Calculated properties

reaction chd* → cyclo[CH2CHCHCHCHCH]* + H* on Ru(0001) precovered with 1.9 (Cp) per nm², 1.59 nm² cell, chd: 1,3-cyclohexadiene by rev-vdW-DF2 => stretched C-H bond length in the TS geometry (bond breaking) 1.38 angstrom, imaginary frequency of the transition state (magnitude, rigid slab) 543 cm^-1, q_Bader(ads) at the TS -0.48 e, zero-point energy contribution to the forward activation barrier -0.13 eV
reaction MoO2(acac)2* → MoO2(CH3C(O)CC(CH3)O)(acac)* + H* on Mo(110) precovered with 14.3 Zn per nm², 1.75 nm² cell, acac: acetylacetonate by rev-vdW-DF2 => stretched C-H bond length in the TS geometry (bond breaking) 1.66 angstrom, imaginary frequency of the transition state (magnitude, rigid slab) 984 cm^-1, q_Bader(ads) at the TS -1.38 e, zero-point energy contribution to the forward activation barrier -0.22 eV